amorphous InGaZnO4 generated with a cooling rate of 270 K/ps, O atom (bonded to 2 In and 1 Zn; 2.13 Å from the defect) at an O vacancy (charge +2; the missing O was bonded to 1 In and 3 Zn; nearest metals Zn at 1.9 Å, Zn at 2.1 Å, In at 2.6 Å, Zn at 2.9 Å and Ga at 3.3 Å); LAK on r2SCAN geometries (remark: such values missed their lab check; a learned potential made the glass; includes a lasting rearrangement of the glass); quadrupole coupling C_Q of ¹⁷O: 5.33 MHz
amorphous multicomponent oxide with In, Ga and Zn cations in a mole ratio of 1:1:4, O atom (bonded to 1 Ga and 2 Zn at 1.79 to 1.94 Å), quenched sample no. 1, free of defects; LAK on r2SCAN geometries (remark: such values missed their lab check; a learned potential made the glass); quadrupole coupling C_Q of ¹⁷O: 4.92 MHz